[hybrid DFT (HSE06)] (110) Mg2HgZnS4 surface (I-42m, tetragonal), S termination above 2 Mg, from the bulk band edges: E_vac − E_VBM = 6.60 eV
[r²SCAN+rVV10] (001) AgGaGeSe4 surface (I-4, tetragonal), 2 Se termination above AgGa, from the bulk band edges: E_vac − E_VBM = 5.99 eV
[hybrid DFT (HSE06)] ramanite-(Rb) (RbB5O6(OH)4·2H2O), (010) surface plane, H termination above H, from the bulk band edges: E_vac − E_VBM = 7.78 eV
[DFT (r2SCAN)] (01-12) Ba3CaRu2O9 surface (P-3m1, trigonal), a half-occupied layer of O termination above BaRu, from the bulk band edges: E_vac − E_VBM = 4.51 eV
[hybrid DFT (HSE06)] (001) Ge5Si11 surface (Cm, monoclinic), a half-occupied layer of Ge termination above Si, from the bulk band edges: E_vac − E_VBM = 5.05 eV
[hybrid DFT (HSE06)] (10-10) α-B2O3 surface (P3121, trigonal), BO (out of BO2) termination above BO, O, O, BO, B, BO2 and O, from the bulk band edges: E_vac − E_VBM = 9.95 eV
[r²SCAN+U] (001) MgTi14O25 surface (C2/c, monoclinic), 5 O termination above Ti5O5, from the bulk band edges: E_vac − E_VBM = 4.48 eV
[hybrid DFT (HSE06)] (001) BaNdInO4 surface (P21/c, monoclinic), O termination above In, from the bulk band edges (remark: 4f levels left out): E_vac − E_VBM = 5.95 eV